Compound	Space group	Method	Remark	net magnetic moment μ [μB per atom]	observed
FeNi4	I4/m, no. 87	r2SCAN	-	1.16	Fe0.2Ni0.8 (alloy, Fm-3m): saturation moment per atom = 1.04 μB
Gd2Mo4O15	P2_1/c, no. 14	r²SCAN+U	the magnetic order is undecided	0.67	-